At the r²SCAN level, Bi2Si3O9 [#176] shows a lattice thermal conductivity along a at 300 K by the Boltzmann equation in r2SCAN of 2.79 W/(m K), a lattice thermal conductivity along b at 300 K by the Boltzmann equation in r2SCAN of 2.79 W/(m K), a lattice thermal conductivity along c at 300 K by the Boltzmann equation in r2SCAN of 2.49 W/(m K), a free path beyond which half of the heat is carried at 300 K by the Boltzmann equation in r2SCAN of 51.6 nm, a mean lattice thermal conductivity with one isotope of each element at 300 K by the Boltzmann equation in r2SCAN of 2.70 W/(m K) and a share of the heat-carrying phonons' scattering that is by four-phonon collisions at 300 K by the Boltzmann equation in r2SCAN of 13.0 %.